First-principles data

With PBEsol on HSE06 geometries, we obtain for interstitial Ge in zinc-blende SiGe (F-43m) (an ordered alloy, charge +1, spin 1/2, about Cs symmetry) (remark: this charge is never the stable one) a total net spin on germanium atoms of 0.41 electrons and a total net spin on silicon atoms of 0.59 electrons. With r2SCAN on HSE06 geometries, we obtain for substitutional germanium on the nitrogen site (Ge_N) in beta-trisilicon tetranitride (q = 0, S = 1/2, 3-fold coordinated N site with a mean Si–N distance of 1.73 Å, approximate C_3h symmetry) (remark: this charge is never the stable one) a total net spin on germanium atoms of 0.54 electrons, a total net spin on nitrogen atoms of 0.35 electrons and a total net spin on silicon atoms of 0.11 electrons.